Simulation summary

Calculations on Ba2CoN2 in I4/mmm with DFT (r2SCAN) yield an average QTAIM charge of Ba of 1.38 e, an average QTAIM charge of Co of 0.43 e and an average QTAIM charge of N of -1.59 e.